Hf5Ge3B [P63/mcm] / r²SCAN / unscreened plasma energy of free electrons: 2.87 eV / least unscreened plasma energy over polarisations: 2.24 eV / lowest plasmon: 18.81 eV / sunlight absorbed by an opaque piece: 49 % / daylight through a 10 nm film: 23 % / width of hyperbolic range: 0.00 eV
RbZn4P3 [P4/mmm] / r²SCAN / distance to the next valence band: 0.00 eV